Computed values

According to HSE06, a Ge substitutional on N (Ge(N)) in 2H-AlN (net spin 0 μB at charge +5 and 1 μB at charge +4) (remark: one charge is never the lowest (negative U); an unsure charge correction; such energies were too low in their lab check) has a photon energy of vertical emission on electron capture at charge +5, if radiative of 2.68 eV and a vertical hole photoionization energy of the defect in charge state +5 of 2.91 eV.
According to PBEsol on HSE06 geometries, N on O's site next to interstitial Cu in alpha-quartz SiO2 (P3221) (charge -1, spin 1/2, about C1 symmetry, nucleus: O with 2 Si at 1.61 to 1.62 Å, 3.11 Å from the atom with the most spin) (remark: this charge is never the stable one) has a ¹⁷O isotropic hyperfine coupling constant of -9.22 MHz, an electron–nuclear dipolar coupling constant T for ¹⁷O (A∥ = A_iso + 2T) of -0.90 MHz, an e²qQ/h for ¹⁷O of -5.38 MHz and a site spin magnetisation (Voronoi-cell integration) of 0.011 electrons.
According to r2SCAN, W at the Ru(0001)/TiN(111) coincidence interface with N-terminated TiN (substituting on the most compressed Ru site, one solute atom per 1.01 nm², matched at 16:13 surface cells, rotated by 13.9°, TiN strained by 0.3% and 0.3%) (remark: not checked against measurements; an idealized interface, with no sites tried inside the TiN) has an E_seg relative to a substitutional site in bulk Ru (negative if bound) of -0.87 eV.
At the ωB97M-V//ωB97X-D3(BJ) level, an intermediate of the gas-phase ligand exchange HfI4 + AlH(CH3)2 → HfHI3 + Al(CH3)2I (singlet, with both the old and the new bonds) (remark: not checked against measurements) shows a 298 K enthalpy referenced to the isolated reactants of -96.5 kJ mol⁻¹.